DFT results

Cd2Nb2O7 [Fd-3m, No. 227], neutral O vacancy defect (Vac_O), O-rich growth conditions / r2SCAN / defect formation energy: 3.99 eV
orthorhombic LaFeO3 [Pnma], neutral O vacancy, O-rich / r2SCAN+U / defect formation energy: 4.89 eV